Calculated properties

* rhombohedral MgNi7Ge4O16 (R-3m), ion: O, by: vacancy, directions: 3: a learned potential (on structures that it relaxed and DFT didn't) ML-potential V_O diffusion barrier E_mig for transport in all three directions 1.52 eV
* scheelite-type YVO4, ion: O, by: vacancy, directions: 3: a learned potential (on structures that it relaxed and DFT didn't) ML-potential V_O diffusion barrier E_mig for transport in all three directions 1.15 eV
* orthorhombic ordered Mg0.25Cd0.5Zn0.25O (Imma), ion: O, by: vacancy, directions: 3: a learned potential (on structures that it relaxed and DFT didn't) ML-potential V_O diffusion barrier E_mig for transport in all three directions 1.67 eV
* pyrochlore La2Ti2O7 (Fd-3m), ion: O, by: vacancy, directions: 3: a learned potential (on structures that it relaxed and DFT didn't) ML-potential V_O diffusion barrier E_mig for transport in all three directions 0.44 eV
* quartz-type GeO2, ion: O, by: vacancy, directions: 3: a learned potential (on structures that it relaxed and DFT didn't) ML-potential V_O diffusion barrier E_mig for transport in all three directions 2.49 eV
* sodalite-type ZnO, ion: O, by: vacancy, directions: 3: a learned potential (on structures that it relaxed and DFT didn't) ML-potential V_O diffusion barrier E_mig for transport in all three directions 1.42 eV